Within transition-state theory on ωB97M(2)//PBE0-D3(BJ) with Lindemann falloff, the gas-phase reaction Al(EtCp)I2 → AlHI2 + cyclo[C(CHCH3)CHCHCHCH] (remark: the same calculation in ωB97M-V missed its lab check on main-group rates; the saddle lies below the separated products; a bond opens before this saddle, over an unknown barrier) is found to have a log10 of an upper bound on the rate constant in s⁻¹ (300 °C, in 100 Pa of N2) of -4.5.

the gas-phase reaction PhMe → cyclo[CCHCHCHCHCH] + CH3 was studied in a collision-limit estimate on ωB97M(2)//PBE0-D3(BJ) with Lindemann falloff (remark: not checked against measurements), where its log10 of an upper bound on the rate constant in s⁻¹ (300 °C, in 100 Pa of N2) equals -21.7.

the gas-phase reaction Al(C2H5)2(acac) → Al(C2H5)(acac) + C2H5 (acac: acetylacetonate) was studied in a collision-limit estimate on r2SCAN-D4//PBE0-D3(BJ) with Lindemann falloff (remark: not checked against measurements), where its log10 of an upper bound on the rate constant in s⁻¹ (300 °C, in 100 Pa of N2) equals -5.5.

the gas-phase reaction SiFI3 → SiFI2 + I was studied in a collision-limit estimate on ωB97M-V//PBE0-D3(BJ) with Lindemann falloff (remark: not checked against measurements), where its log10 of an upper bound on the rate constant in s⁻¹ (300 °C, in 100 Pa of N2) equals -10.3.

Within a collision-limit estimate on ωB97M-V//PBE0-D3(BJ) with Lindemann falloff, the gas-phase reaction Al(Me-amd)Cl2 → Al(CH3NC(CH3)NCH2)Cl2 + H (Me-amd: N,N'-dimethylacetamidinate) (remark: not checked against measurements) is found to have a log10 of an upper bound on the rate constant in s⁻¹ (300 °C, in 100 Pa of N2) of -17.4.

Within a collision-limit estimate on ωB97M-V//PBE0-D3(BJ) with Lindemann falloff, the gas-phase reaction Al(CH3)Br2 → AlBr2 + CH3 (remark: not checked against measurements) is found to have a log10 of an upper bound on the rate constant in s⁻¹ (300 °C, in 100 Pa of N2) of -14.2.

Within a collision-limit estimate on PBE0-D3(BJ) with Lindemann falloff, the gas-phase reaction CH3NCH2 → CH2NCH2 + H (remark: not checked against measurements) is found to have a log10 of an upper bound on the rate constant in s⁻¹ (300 °C, in 100 Pa of N2) of -15.4.

the gas-phase reaction Al(C2H5)2(MeCp) → Al(C2H5)2 + MeCp was studied in a collision-limit estimate on ωB97M(2)//PBE0-D3(BJ) with Lindemann falloff (remark: not checked against measurements), where its log10 of an upper bound on the rate constant in s⁻¹ (300 °C, in 100 Pa of N2) equals -10.3.

Within a collision-limit estimate on ωB97M-V//PBE0-D3(BJ) with Lindemann falloff, the gas-phase reaction SiCl3CH2CHCH2 → CH2CHCH2 + SiCl3 (remark: not checked against measurements) is found to have a log10 of an upper bound on the rate constant in s⁻¹ (300 °C, in 100 Pa of N2) of -11.0.

Within a collision-limit estimate on ωB97M(2)//PBE0-D3(BJ) with Lindemann falloff, the gas-phase reaction NbOCl3 → NbCl3 + O (remark: not checked against measurements) is found to have a log10 of an upper bound on the rate constant in s⁻¹ (300 °C, in 100 Pa of N2) of -50.1.

the gas-phase reaction CH2CCHCCH → CH2CCCCH + H was studied in a collision-limit estimate on CCSD(T)//PBE0-D3(BJ) with Lindemann falloff (remark: not checked against measurements), where its log10 of an upper bound on the rate constant in s⁻¹ (300 °C, in 100 Pa of N2) equals -15.2.

Within a collision-limit estimate on r2SCAN-D4//PBE0-D3(BJ) with Lindemann falloff, the gas-phase reaction BHF2 → BF2 + H (remark: not checked against measurements) is found to have a log10 of an upper bound on the rate constant in s⁻¹ (300 °C, in 100 Pa of N2) of -27.0.

Within a collision-limit estimate on PBE0-D3(BJ) with Lindemann falloff, the gas-phase reaction Al(CH3CH(CH2)CH3)2(iPr-amd) → Al(CH3CH(CH3)NC(CH3)NCHCH3)(CH3CH(CH2)CH3)2 + CH3 (iPr-amd: N,N'-diisopropylacetamidinate) (remark: not checked against measurements) is found to have a log10 of an upper bound on the rate constant in s⁻¹ (300 °C, in 100 Pa of N2) of -8.2.

the gas-phase reaction Ru2Cl4(CO)6 → Ru2Cl4(CO)5 + CO was studied in a collision-limit estimate on ωB97M(2)//PBE0-D3(BJ) with Lindemann falloff (remark: not checked against measurements), where its log10 of an upper bound on the rate constant in s⁻¹ (300 °C, in 100 Pa of N2) equals 6.8.

Within a collision-limit estimate on ωB97M-V//PBE0-D3(BJ) with Lindemann falloff, the gas-phase reaction CH3CHCHC(CH3)O → CH3C(O)CHCHCH2 + H (remark: not checked against measurements) is found to have a log10 of an upper bound on the rate constant in s⁻¹ (300 °C, in 100 Pa of N2) of -15.4.

Within a collision-limit estimate on ωB97M-V//PBE0-D3(BJ) with Lindemann falloff, the gas-phase reaction Al(N(CH3)2)3 → Al(CH3NCH2)(N(CH3)2)2 + H (remark: not checked against measurements) is found to have a log10 of an upper bound on the rate constant in s⁻¹ (300 °C, in 100 Pa of N2) of -16.2.